Simulation summary

With DFT-HSE06, we obtain for an O vacancy in a stack of orthorhombic Hf0.5Zr0.5O2 between W(001) electrodes (host: orthorhombic Hf0.5Zr0.5O2, site coordination: 1 Hf + 2 Zr, distance from electrode surface plane: 4.0 Å at interface 2, density: 7.5×10¹³ cm⁻²) (remark: one site in one model) a min. Zr-Hf dist. across vacancy of 3.17 Å.